{"formula": "L12 Pt3Zn", "case": "neutral platinum vacancy defect (VPt), Pt-rich environment, 32 atoms per supercell", "xc": "PET-MAD-S 1.6 (machine-learned potential)", "defect formation energy [eV]": 1.5}
{"formula": "YSc5N6", "sg": "P-3m1, #164", "case": "neutral scandium vacancy defect (VSc) (site 2 of 3), 36-atom supercell, elemental reference states", "xc": "PET-OMAD-S (machine-learned potential)", "defect formation energy [eV]": 9.7}
{"formula": "ZnSnCTe", "sg": "R3m, #160", "case": "neutral tin-on-zinc antisite (SnZn), 28-atom supercell, elemental reference states", "xc": "DFT (PBEsol)", "defect formation energy [eV]": 1.9}
{"formula": "SiC", "sg": "I-4m2", "case": "neutral C vacancy, under +1% of biaxial strain in the (001) plane, 32-atom cell, Si-rich", "xc": "SevenNet-l3i5+D3(BJ) (machine-learned potential)", "defect formation energy [eV]": 2.2}
{"formula": "TaW3S8", "sg": "Pmm2, #25", "case": "neutral sulfur vacancy defect (VS) (site 4 of 4), 24-atom supercell, elemental reference states", "xc": "PBE+D3(BJ)", "defect formation energy [eV]": 3.7}
{"formula": "MgAu2Al", "sg": "P63/mmc", "case": "neutral Al vacancy, 32-atom cell, from the pure elements", "xc": "DFT (PBE)", "defect formation energy [eV]": 1.3}
{"formula": "Sr2AgAuP2", "sg": "P-6m2, #187", "case": "neutral phosphorus-on-silver antisite (PAg), 24-atom supercell, elemental reference states", "xc": "DFT (PBE)", "defect formation energy [eV]": 0.8}
{"formula": "tetragonal AgInSe2", "case": "neutral silver-on-indium antisite (AgIn), 32-atom supercell, elemental reference states", "xc": "DFT (PBEsol)", "defect formation energy [eV]": 2.0}
{"formula": "Hf3Ti3C2N4", "sg": "Cm, #8", "case": "neutral titanium vacancy defect (VTi) (next to 2 C and 4 N), 36-atom supercell, elemental reference states", "xc": "r2SCAN meta-GGA", "defect formation energy [eV]": 4.0}
{"formula": "layered LiCoO2", "sg": "R-3m, #166", "case": "neutral cobalt-on-lithium antisite (CoLi), in-plane strain: +2% biaxial, plane: (0001), cell size: 28 atoms, μ_i = μ_i(pure element)", "xc": "DFT (PBE)", "defect formation energy [eV]": 4.0}
{"formula": "ordered Ge0.5Si2.5N4", "sg": "Pm, #6", "case": "neutral silicon-on-nitrogen antisite (SiN) (site 8 of 8), 28-atom supercell, elemental reference states", "xc": "r2SCAN meta-GGA", "defect formation energy [eV]": 9.1}
{"formula": "CuPt-type Ga0.5In0.5As", "case": "neutral gallium vacancy defect (VGa), 28-atom supercell, elemental reference states", "xc": "PET-OMAD-S (machine-learned potential)", "defect formation energy [eV]": 2.3}